{"compound": "YAg2F5", "space_group": "Pnma, #62", "method": "r²SCAN", "nearest neighbours (Y–F) [Å]": 2.18, "nearest neighbours (Ag–F) [Å]": 2.47}
{"compound": "CaSc2MgZn4", "space_group": "R-3m, #166", "method": "r²SCAN", "nearest neighbours (Mg–Zn) [Å]": 2.81, "nearest neighbours (Sc–Zn) [Å]": 2.85, "nearest neighbours (Ca–Zn) [Å]": 2.97}
{"compound": "C13H14N3O4P", "space_group": "C2, #5", "method": "r2SCAN+rVV10", "nearest neighbours (H–O) [Å]": 1.00, "nearest neighbours (H–N) [Å]": 1.01, "nearest neighbours (C–H) [Å]": 1.08, "nearest neighbours (C–N) [Å]": 1.35, "nearest neighbours (C–C) [Å]": 1.38, "nearest neighbours (P–O) [Å]": 1.51}
{"compound": "YNb4N6", "space_group": "Cmcm, #63", "method": "r²SCAN", "nearest neighbours (Nb–N) [Å]": 1.99, "nearest neighbours (Y–N) [Å]": 2.37}